Simulation summary

We ran r2SCAN on a Hg-on-Al substitution (Hg_Al) in AlF5H2K2O (space group Cmcm) (1 out of 4) and found that its calculated widest gap in the density of states around EF is 4.222 eV and its calculated occupied-unoccupied gap is 0.844 eV.

We ran r2SCAN on an Au-on-Ta substitution (Au_Ta) in anti-CdI2-type CTa2 (1 out of 18) and found that its cell parameter a is 3.112 Å, its c is 4.951 Å, its ⟨d⟩ from the doped site to its 3 NNs is 2.460 Å and its ΔV_atom/V_atom is 0.293 %.

We ran HSE06 on B2O6SnTi (space group R-3) and found that its cell parameter a is 4.883 Å and its c is 16.24 Å.

We ran r2SCAN on a Zr-on-vanadium substitution (Zr_V) in B6CrV2 (space group P6/mmm) (1 out of 12) and found that its cell parameter a is 5.174 Å, its c is 3.077 Å, its ⟨d⟩ from the doped site to its 12 NNs is 2.373 Å and its ΔV_atom/V_atom is 2.103 %.